amorphous SiO2 with 4.1 OH per nm², reaction [C5H12O2Si]H* + RuO4 → [C5H12O2Si]ORuO2(OH)* at a full inhibitor layer of trimethoxy(propyl)silane (bound by Si(nPr)(OMe)3 + H* → SiC5H13O2* + CH4O; 2.8 per nm²), 1.45 nm² cell by rev-vdW-DF2//r2SCAN+rVV10 (remark: not checked against measurements; one patch of a glass that a learned potential made; the slab has a lower form) => reaction energy (from the separated reactants to the adsorbed products) -0.84 eV
clean Ru(0001) surface, reaction [C5H5N]* + Ru(PhEt)(Et-chd) → [C5H5N]Ru(PhEt)* + Et-chd (Ru(PhEt)(Et-chd) = (1-ethyl-1,4-cyclohexadiene)(ethylbenzene)ruthenium) at a full inhibitor layer of pyridine (bound by pyridine → pyridine*; 2.5 per nm²), 1.57 nm² supercell by r2SCAN+rVV10 (remark: not checked against measurements; a spectator ligand has slipped on or left its metal) => reaction energy (from the separated reactants to the separated products) -0.64 eV
clean Mo(110) surface, reaction Mo(MeCp)(CO)2(NO) → O* + C8H7MoNO2* (Mo(MeCp)(CO)2(NO) = dicarbonyl(methylcyclopentadienyl)(nitrosyl)molybdenum) at a full inhibitor layer of bis(dimethylamino)dimethylsilane (bound by SiMe2(NMe2)2 → SiC6H17N2* + ½ H2; 2.0 per nm²), 1.54 nm² supercell by optB88-vdW//r2SCAN+rVV10 (remark: not checked against measurements; a spectator ligand has slipped on or left its metal; the inhibitors move aside, over an unknown barrier) => reaction energy (from the separated reactants to the adsorbed products) -2.97 eV
silicon (100)-(2×1) with a single fluorine on each dimer atom, etch step (*Si)GeF3 + *Si-F → *Si + *Si + GeF4(g) (GeF4 leaving, with a neighbour's F; once the site has reacted with 2 F2; Ge in place of the reacting Si atom), 1.18 nm² surface cell by RPBE//r2SCAN+rVV10 (remark: not checked against measurements) => reaction energy (to the adsorbed products, before desorption) 1.26 eV